CH3CO adsorbed on the Ir (111) facet by rev-vdW-DF2 (remark: this method missed its lab check) -> ΔE_f (vs. CH4(g), H2O(g), H2(g)) 1.29 eV
a-SiO2 slab with 4.1 surface OH per nm², reaction [C4H12NSi]* + Ru(acac)2(CO)2 → [C4H12NSi]Ru(acac)2(CO)* + CO (Ru(acac)2(CO)2 = bis(acetylacetonato)dicarbonylruthenium) at a full inhibitor layer of bis(dimethylamino)dimethylsilane (bound by SiMe2(NMe2)2 + H* → SiC4H12N* + C2H7N; 2.1 per nm²), less one molecule per cell,, 1.45 nm² supercell, gas pressure 10 Pa by transition-state theory on rev-vdW-DF2//r²SCAN+rVV10 (remark: not checked against measurements; one patch of a glass that a learned potential made; the reference layer relaxed to a lower form; the slab has a lower form; with estimated vibrations) -> log10 of the first-order rate constant for reaction of the adsorbed species, in s⁻¹, at 250 °C -10.8
the gas-phase dissociative ionization e⁻ + AsFCl → AsCl⁺ + F + 2 e⁻ by PBE0-D3(BJ)//ωB97X-D3(BJ) (remark: not checked against measurements) -> thermochemical threshold at 0 K 13.28 eV
HfZrO4 [Pc], Al on Zr's site, polar orthorhombic phase, Hf and Zr in alternate (001) planes, charge +1, spin 1, about C1 symmetry, nucleus: Zr with 7 O at 2.00 to 2.51 Å, 2.51 Å from the atom with the most spin by r²SCAN on HSE06 geometries (remark: a lower, rearranged state exists; the isotropic part lacks core polarization; in a test radical the isotropic part was over 25% off the all-electron value) -> ⁹¹Zr anisotropic hyperfine coupling constant b (A∥ = a + 2b) -0.17 MHz
polar orthorhombic (Pca21) ZrO2 with Se on 6.25% of the anion sites, zero external stress, Zr32O60Se4 periodic cell, one domain, index 1 for the long axis and 3 for the polar axis, pointing along P relative to fluorite by r2SCAN (remark: not checked against measurements) -> stiffness tensor element c11 337 GPa, stiffness tensor element c22 347 GPa, stiffness tensor element c33 279 GPa, stiffness tensor element c23 105 GPa, stiffness tensor element c13 94 GPa, stiffness tensor element c12 130 GPa
gallium(III) arsenide [F-43m, cubic], uniaxial tension along [100] superimposed on a constant hydrostatic pressure of 8 GPa, other stress components relaxed, stress and strain relative to the hydrostatic state by r2SCAN (remark: not checked against measurements; approximate; only a few wavevectors were tested) -> critical true stress σ_c (elastic instability occurs first) 24.8 GPa, engineering strain at which the crystal first becomes unstable in tension 25.0 %
Ba:HfO2 in the antipolar Pbca phase, 3.12 cation% Ba, with compensating V_O on 1.56% of O sites, coherent with the (111) plane of the polar phase at -2% biaxial strain, in its own most stable orientation, one SQS supercell (Hf31BaO63) by PBEsol (remark: not checked against measurements) -> smallest of the three pseudocubic lattice parameters 4.967 angstrom, intermediate axis length of the pseudocubic unit cell 5.046 angstrom, longest edge of the pseudocubic cell 5.202 angstrom
low-density amorphous InGaZnO4 (5.53 g/cm³), O atom (bonded to 2 In and 1 Zn; 3.41 Å from the defect) at an O vacancy holding one H (charge -1; as H on metal; the missing O was bonded to 3 In and 1 Ga; nearest metals Ga at 1.9 Å, In at 2.6 Å, In at 2.7 Å, In at 3.1 Å and Ga at 3.2 Å) by HSE06 on r²SCAN geometries (remark: such values missed their lab check; a learned potential made the glass; metals trap two of the electrons, and in HSE06 such forms are almost never as stable as charge +1; includes a lasting rearrangement of the glass) -> oxygen-17 quadrupolar coupling C_Q 4.99 MHz